{"compound": "NbCp(CO)4 adsorbed on Si-terminated NbSi2(10-12) precovered with 15.6 Nb per nm²", "system": "slab area 2.05 × 10⁻¹⁴ cm² per cell", "method": "optB88-vdW//rev-vdW-DF2", "remark": "the same calculation in rev-vdW-DF2 missed its lab check on clean surfaces; the surface itself rearranges; it may split as it lands", "energy of adsorption (negative = exothermic) [eV]": -8.82}
{"compound": "MoOCl4(ads) on Mo3Si(110) with Si termination", "method": "optB88-vdW//rev-vdW-DF2", "remark": "the same calculation in rev-vdW-DF2 missed its lab check", "energy of adsorption (negative = exothermic) [eV]": -3.50, "E_f (vs. Mo(s), HCl(g), H2O(g), H2(g)) [eV]": -4.65}
{"compound": "Ni(iPr-amd)2 adsorbed on Si-terminated NiSi2(111)", "system": "iPr-amd: N,N'-diisopropylacetamidinate", "method": "rev-vdW-DF2", "remark": "this method missed its lab check", "energy of adsorption (negative = exothermic) [eV]": -3.14, "E_f (vs. Ni(s), CH4(g), NH3(g), H2(g)) [eV]": 11.85}
{"compound": "Al(acac)Cl2 adsorbed on Al/Ni-terminated NiAl(110)", "system": "acac: acetylacetonate", "method": "RPBE//rev-vdW-DF2", "remark": "the same calculation in rev-vdW-DF2 missed its lab check", "energy of adsorption (negative = exothermic) [eV]": 0.42, "ΔE_form, energy zero set by solid Al and CH4, H2O, HCl and H2 gases [eV]": 2.66}
{"compound": "amorphous SiO2 bearing 4.1 OH per nm², with adsorbed H2O", "system": "molecular adsorption, coverage 0.69 nm⁻²", "method": "HSE06-D3//r2SCAN+rVV10", "remark": "the same calculation in r2SCAN+rVV10 missed its lab check; one small patch, and a learned potential made the glass; the surface is metastable, as it has a lower form", "adsorption energy, defined as E(adsorbate/surface) − E(surface) − E(free adsorbate) [eV]": -0.75}
{"compound": "H2O on fluorinated α-Al2O3(0001) (5.1 terminal and 5.1 bridging F per nm²)", "system": "molecular adsorption, coverage 0.73 nm⁻²", "method": "rev-vdW-DF2//r2SCAN+rVV10", "remark": "not checked against measurements; a bond of the surface opens", "adsorption energy, defined as E(adsorbate/surface) − E(surface) − E(free adsorbate) [eV]": -1.27}
{"compound": "Co(CO)3(NO) adsorbed on bare Si(100), with buckled dimers (p(2×2))", "system": "coverage 0.85 per nm², intact", "method": "r2SCAN+rVV10", "remark": "this method missed its lab check", "adsorption energy, defined as E(adsorbate/surface) − E(surface) − E(free adsorbate) [eV]": -2.54}
{"compound": "AlCl3 adsorbed on the bare (110) facet of Mo", "system": "molecular adsorption, coverage 0.89 nm⁻²", "method": "rev-vdW-DF2", "remark": "the same calculation in r2SCAN+rVV10 missed its lab check; counts from the monomer, though the vapour can be largely dimers; at best metastable, as a reacted form is lower in r2SCAN+rVV10", "adsorption energy, defined as E(adsorbate/surface) − E(surface) − E(free adsorbate) [eV]": -2.54}
{"compound": "N2O adsorbed at the bare (0001) face of β-Si3N4", "system": "molecular adsorption, coverage 0.67 nm⁻²", "method": "ωB97M-V//r2SCAN+rVV10", "remark": "not checked against measurements; the surface is metastable, as it has a lower form", "adsorption energy, defined as E(adsorbate/surface) − E(surface) − E(free adsorbate) [eV]": -2.67}
{"compound": "adsorbed Si2Cl6 on Si-terminated tetragonal MoSi2(112)", "method": "optB88-vdW//rev-vdW-DF2", "remark": "the same calculation in rev-vdW-DF2 missed its lab check", "energy of adsorption (negative = exothermic) [eV]": -0.73, "formation energy referenced to gas-phase HCl, SiH4 and H2 [eV]": -5.65}
{"compound": "NH3 adsorbed on a free monolayer of MoS2, with one top S in 16 missing", "system": "coverage 0.72 per nm², intact", "method": "HSE06-D3//r2SCAN+rVV10", "remark": "not checked against measurements", "adsorption energy, defined as E(adsorbate/surface) − E(surface) − E(free adsorbate) [eV]": -0.42}
{"compound": "cyclo-CH(SiH3)CHCHCHCH adsorbed on the Ni/Si-terminated NiSi(111) surface", "method": "r2SCAN+rVV10//rev-vdW-DF2", "remark": "the same calculation in rev-vdW-DF2 missed its lab check", "energy of adsorption (negative = exothermic) [eV]": -2.10, "formation energy referenced to gas-phase SiH4, CH4 and H2 [eV]": 4.66}